Compound & System & Method & Remark & Result \\
\hline
2×1-reconstructed silicon (100) surface with each dimer capped by one NH$_{2}$ and one H, every NH$_{2}$ at the same end along the row & reaction N-H* + BCl3 → N-BCl2* + HCl (first ligand exchange), simulation cell of area 1.18 nm² & HSE06-D3(BJ)//r2SCAN+rVV10 with a ωB97M-V cluster correction & r2SCAN+rVV10 missed its lab check on barriers & ΔE‡ relative to the adsorbed reactants 0.49 eV; saddle-point energy relative to the reactant asymptote -1.12 eV; reverse barrier (from an intermediate) 0.48 eV; overall ΔE‡ including the desorption step (greatest rise from any state to any that follows it) 0.87 eV \\
amorphous SiO2 with 4.1 OH per nm² & reaction O-H* + O-SiH2(NEt2)* → (O)2SiH2* + HNEt2 (later ligand exchange; following O-H* + SiH2(NEt2)2 → O-SiH2(NEt2)* + HNEt2; the grafted Si is bonded to one O of the surface), 1.45 nm² cell & HSE06-D3(BJ)//r2SCAN+rVV10 & r2SCAN+rVV10 missed its lab check on barriers; may be largely strain; one patch of a glass that a learned potential made & activation barrier 0.61 eV; E$_{a}$,rev (from adsorbed products) 0.86 eV; E$_{a}$,overall incl. desorption (largest energy increase from any state to a later one) 0.61 eV \\
bare germanium (001) wafer surface, 2×1 reconstructed & reaction PH3(g) → PH2* + H* (dissociative adsorption; PH2 goes to the Si atom and H to the Ge atom) at the two atoms of one dimer (bare Ge and bare Si), surface supercell of 2.56 nm² & HSE06-D3(BJ)//r2SCAN+rVV10 & r2SCAN+rVV10 missed its lab check on barriers & activation energy with respect to the adsorbed reactant 0.91 eV; ΔE$_{TS}$ with reactants at infinite separation as reference -0.42 eV; backward reaction barrier 1.49 eV \\
beta-Si$_{3}$N$_{4}$ (0001) with 6.0 OH and 6.0 NH groups per nm² & reaction O-H* + MoCp2H2 → O-MoH(C5H5)2* + H2 (MoCp2H2 = bis(cyclopentadienyl)dihydridomolybdenum), supercell area of 1.50 nm² & ωB97M-V//r2SCAN+rVV10 & r2SCAN+rVV10 missed its lab check on barriers; the slab has a lower form & energy barrier with respect to the adsorbed state 1.89 eV; ΔE‡ relative to the separated reactants 0.93 eV \\